| formula | case | method | remark | result |
|---|---|---|---|---|
| fluorine grain-boundary diffusion along the CSL Σ5 (310)[001] symmetric tilt boundary in face-centred cubic rhodium | - | DFT-PBEsol | the same calculation in r2SCAN missed its lab check | energy of F in the substitutional position above its ground-state configuration there 0.21 eV; energy difference between the substitutional F–vacancy pair on Rh sites and the most stable state of F there 1.16 eV; energy difference between interstitial F and the most stable state of F there 0.00 eV |
| amorphous 2:3:1 indium-gallium-zinc oxide | O atom (of a hydroxyl; neighbours Zn at 2.08 Å (which has 5 O), In at 2.23 Å (6 O), In at 2.28 Å (7 O); H at 0.973 Å; 0.97 Å from the defect) at interstitial H (charge +1; as a hydroxyl; nearest metals Zn at 2.5 Å, In at 2.7 Å, Zn at 2.7 Å, In at 2.8 Å and Ga at 3.1 Å) | LAK with a full core hole on r²SCAN geometries | such values missed their lab check; a learned potential made the glass; includes a lasting rearrangement of the glass | O K-edge XAS onset shift vs. the same atom in the defect-free structure 1.93 eV; O K-edge XAS centroid shift vs. the same atom in the defect-free structure 0.83 eV |